Simulation summary

formula  case  method  remark  ⁶⁷Zn quadrupole coupling constant (C_Q) [MHz]
glassy InGaZnO4  Zn atom (bonded to 4 O; 3.46 Å from the defect) at an O vacancy holding one H (charge -1; as H on metal; the missing O was bonded to 3 In and 1 Ga; nearest metals In at 1.6 Å, In at 1.8 Å, In at 2.2 Å, Zn at 3.5 Å and Ga at 3.6 Å)  LAK on r2SCAN geometries  such values missed their lab check; a learned potential made the glass; metals trap two of the electrons, and in HSE06 such forms are almost never as stable as charge +1  -14.4
amorphous mixed oxide of indium, gallium and zinc in the atomic proportions 1:1:4  Zn atom (bonded to 5 O at 1.90 to 2.36 Å), defect-free quenched configuration #2  r2SCAN with semicore states  such values missed their lab check; a learned potential made the glass  -28.6